crystal & symmetry & case & method & remark & result \\
\hline
In$_2$RuMg & No. 63 & - & GGA-PBEsol & - & formation energy -0.07 eV/atom \\
MoVS$_2$TeSe & No. 6 & - & HSE06+D3(BJ) & - & magnetic moment 0.17 μB/atom \\
ZrIr3B4 & P63/m & O substituting for B (6-fold site), 1 in 16 & HSE & - & density of states within about 0.4 eV of the Fermi level 0.159 states/eV per atom \\
In$_2$Zn$_2$O$_5$ & No. 160 & (11-20)-oriented surface, 6.9 Å thick film & GGA-PBEsol & - & surface energy 0.87 J/m2 \\
Al$_2$Si$_2$SO$_5$ & No. 8 & - & HSE & - & density 3.144 g/cm³; mean distance to the nearest neighbour 1.753 Å; lattice constant a 4.919 Å; lattice constant b 8.355 Å; lattice constant c 5.747 Å; β of the conventional cell 96.48 ° \\
YRuSi & Pnma & - & r²SCAN & - & density of states within about 0.4 eV of the Fermi level 0.642 states/eV per atom \\
PdCa$_3$Ba & - & (10-10) slab, film thickness ~14 Å, plane indexed on the ordered lattice, La replacing the outermost Ba atoms & r²SCAN & - & calculated band gap 0.00 eV \\
BiBa$_2$ & No. 139 & arsenic dopant on a bismuth site, substituted fraction x = 1/10 & GGA-PBEsol & - & substitution energy -0.03 eV \\
Mo$_5$Ti$_2$ & No. 166 & (0001)-oriented surface, 6.4 Å thick film & HSE & - & work function 3.77 eV \\
Rh$_6$SrAs$_4$ & No. 187 & - & HSE03 & - & density of states within about 0.4 eV of the Fermi level 0.381 states/eV per atom \\
TiHf$_3$As$_4$ & No. 156 & (11-20)-oriented surface, 5.6 Å thick film & PET-OMat-S (machine-learned potential) & - & surface energy 1.37 J/m2 \\
GaPtV$_6$ & No. 200 & neutral platinum vacancy, pure-element reservoirs, 32-atom supercell & r²SCAN+D3(BJ)-ATM & - & formation energy 5.38 eV \\
AlIn$_4$N$_5$ & No. 119 & (1 0 0)-oriented surface, 6.9 Å thick film & LDA & doubtful: it includes the strain energy of another functional's geometry & surface energy 1.71 J/m2 \\
alpha2-trititanium aluminide & - & gold dopant on an aluminum site, substituted fraction x = 1/6 & LDA (VWN) & - & calculated gap between filled and empty levels 0.000 eV \\
SnPt2S4Se2 & P3m1 & neutral Se-on-Sn antisite, 36-atom cell, from the pure elements & mBEEF & doubtful: it includes the strain energy of another functional's geometry & formation energy 2.11 eV \\
CdLiAgSiSe$_3$S & No. 1 & - & PET-OMAD-S+D3(BJ) (machine-learned potential) & - & formation energy -0.58 eV/atom \\
Ni$_2$FeMgC & No. 123 & - & SevenNet-l3i5 (machine-learned potential) & - & elastic constant C44 34.46 GPa; Poisson's ratio (Hill average) 0.330; longitudinal speed of sound in a polycrystal 6.090 km/s; transverse speed of sound in a polycrystal 3.069 km/s; elastic Debye temperature 455.0 K \\
Bi$_2$In$_3$Ca & No. 15 & (1 1 0)-oriented surface, 11.2 Å thick film & MS-B86bl & - & calculated band gap 0.00 eV \\
barium metaniobate (BaNb$_2$O$_6$) & No. 55 & (1 0 0)-oriented surface, 6.1 Å thick film & r²SCAN & - & ionization potential 5.95 eV \\
wurtzite magnesium telluride & - & sodium dopant on a magnesium site, substituted fraction x = 1/18 & r²SCAN & - & net spin moment of the cell 0.997 μB; largest spin moment on one atom 0.117 μB \\
Be$_2$Ge$_2$P$_3$Sb & No. 5 & - & LDA & doubtful: it includes the strain energy of another functional's geometry & formation energy -0.15 eV/atom \\
Sc5CuS8 & F-43m & neutral Sc vacancy (6-fold site), 28-atom cell & PBEsol+DMFT & - & largest lasting moment of a d shell in the paramagnet 0.008 μB; largest instantaneous moment of a d shell 0.252 μB \\
trigonal BaSi2 & P-3m1 & (10-11) surface, 11.6 Å film & rMS-RPBEl & doubtful: it includes the strain energy of another functional's geometry & surface energy 0.41 J/m2 \\
Lu4Sc2IrO12 & P1 & - & MACE-MPA-0+D3(BJ) (machine-learned potential) & - & transverse speed of sound in a polycrystal 2.810 km/s; elastic Debye temperature 406.7 K \\